Computed values

G0W0 with spin-orbit coupling gives orthorhombic GaSbSe3 [Cmc21, orthorhombic] a theoretical band gap of 1.93 eV.
HSE06 hybrid DFT gives monoclinic Fe2Cs4O5 [C2/c, monoclinic] a theoretical band gap of 3.85 eV.
G0W0 with spin-orbit coupling predicts that monoclinic SnCdAsP [Cc, monoclinic] has a theoretical band gap of 0.61 eV.
HSE06 hybrid DFT gives NaCuTe [P63/mmc] a theoretical band gap of 1.60 eV.
HSE06 hybrid DFT gives Sr(N3)2 [Fddd] a theoretical band gap of 4.97 eV.
HSE06+D3 gives ZnC4O4N6H10Cl2 [P21/c] a theoretical band gap of 6.24 eV.
r2SCANh predicts that tetragonal Al8Zn15MgAg8O32 [I-4, tetragonal] has a theoretical band gap of 1.69 eV.
r2SCANh gives LiLaBi2 [P4/nmm] a theoretical band gap of 0.00 eV.
HSE06 hybrid DFT gives monoclinic AsTe2 [C2, monoclinic] a theoretical band gap of 0.29 eV.
HSE06 hybrid DFT predicts that monoclinic In3SiCN3 [Pm, monoclinic] has a theoretical band gap of 1.88 eV.
DD-r2SCANH with spin-orbit coupling predicts that tetragonal MgCu2SiTe4 [I-4, tetragonal] has a theoretical band gap of 1.19 eV.
DD-RSH-CAM with spin-orbit coupling gives monoclinic lead tetrabromide [P21/c, monoclinic] a theoretical band gap of 3.18 eV.